DFT results

Calculations on a slab model of the monoclinic Hf0.5Zr0.5O2 (010) surface (P21/c, free-standing, 6 cation layers) (alternate-plane Hf/Zr ordering, with in-plane lattice relaxation, areas of the bulk-truncated slab, bare surfaces) with HSE06 on r2SCAN+rVV10 geometries (remark: not checked against measurements; the k-mesh can miss a band edge) yield an E_vac − E_VBM at the surface with the higher E_vac of 9.08 eV, an ionisation potential referenced to the lower of the two faces' vacuum levels of 9.05 eV, an EEA on the high-vacuum-level side of the film of 3.80 eV, an electron affinity (E_vac − EC), lower-E_vac surface of 3.77 eV and a calculated energy gap (counting any surface states) of 5.28 eV.